First-principles data

formula; symmetry; method; remark; formation energy per atom [eV atom⁻¹]
Y2NiO4; No. 139; r2SCAN meta-GGA; -; -2.9
RuAg2Cu3; No. 156; WC; doubtful: it includes the strain energy of another functional's geometry; 0.2
Hf4CdC3; No. 194; PET-OMAD-S (machine-learned potential); -; -0.8
CdHg3STe3; No. 38; DFT (PBEsol); -; -0.2
WSnTe4; No. 8; r2SCAN meta-GGA; doubtful: it includes the strain energy of another functional's geometry; 0.1
As2S2Se; No. 166; r2SCAN+D3(BJ); -; -0.1
CoNi2In3; P4/mmm; LAK; doubtful: it includes the strain energy of another functional's geometry; 0.1
HfSnS2Se2; Cm; r2SCAN-L; doubtful: it includes the strain energy of another functional's geometry; -1.0